Crystal  Space group  Case  Method  Remark  Result
CsCl-type iron monosilicide  -  under biaxial strain of +1% in the (001) plane  MVS  doubtful  mean Fermi velocity 1.796 10⁵ m/s
ZnGePAs  R3m  -  PET-OMat-S (machine-learned potential)  without LO-TO splitting  top optical phonon 356 cm⁻¹
lithium manganese tin selenide Li2MnSnSe4  No. 82  -  TASK  -  net moment 0.0 μB per atom
Au3Ag2  C2/m  +1.2% biaxial strain in the (001) plane  HSE  -  density of states within about 0.2 eV of the Fermi level 0.217 states/eV per atom; energy relative to the unstrained cell 1.567 meV/atom; mean in-plane stress, positive in tension 1.276 GPa